Simulation summary

Compound; Space group; Case; Functional; Electron effective mass m* [m_0]
YInAl2N4; #82; -; DFT (r2SCAN); 0.26
LaAuS2; #58; -; r²SCAN+D3(BJ); 0.39
KInS2; P3m1; -; AM05; 0.22
Y2BiSbSe6; #6; -; DFT (PBEsol); 0.55
NaRb2TeF; #123; -; DFT (r2SCAN); 0.30
InGa4As5; R3m; -; DFT (r2SCAN); 0.04
ScGaN2; #166; at the lattice parameters of ScInN2; SCAN; 0.35
Cs3KAuI2Cl; #6; -; DFT (r2SCAN); 0.69
KCd2AlS4; #121; -; DFT (PBEsol); 0.18
BeCd2ZnSe4; #160; -; r²SCAN+D3(BJ); 0.14
Cd6S3Se2Te; P31m; -; DFT (PBEsol); 0.08
Cd4HgZnTe6; #156; -; DFT (r2SCAN); 0.07